Within HISS, V_O in amorphous In-Ga-Zn-O (In:Ga:Zn = 1:1:2 at. ratio) (averaged over samples, E$_F$ at the CBM, relative to ½O$_2$) (remark: a learned potential made the glass; not checked against measurements) is found to have an E$_f$ at the most stable site (q = +2) of 3.32 eV and an E$_f$ at the most stable site (q = 0) of 2.86 eV.
Within r²SCAN, amorphous InGaZnO$_4$ with an O vacancy, quenched at a rate of 3 K/ps (sample #8 (168 atoms), Fermi level at the CBM, relative to ½O$_2$) (remark: a learned potential made the glass; not checked against measurements; corrected for the glass's own relaxation) is found to have an E$_f$ at the most stable site (q = +2) of 1.94 eV.
Within HSE06 (relaxed in HSE06), V_O in amorphous In-Ga-Zn-O (In:Ga:Zn = 3:2:1 at. ratio) (sample #2 (174 atoms), Fermi level at the CBM, relative to ½O$_2$) (remark: a learned potential made the glass; not checked against measurements; corrected for the glass's own relaxation) is found to have an E$_f$ at the most stable site (q = +2) of 1.67 eV.
H interstitial in amorphous Ga-Zn-O (Ga:Zn = 1:5) (sample #1 (150 atoms), Fermi level at the CBM, relative to ½H$_2$) was studied in HSE06 (remark: a learned potential made the glass; not checked against measurements), where its E$_f$ at the most stable site (q = +1) equals -0.89 eV and its energy of formation at the most favourable site (charge -1, only the hydride included at -1) equals 0.04 eV.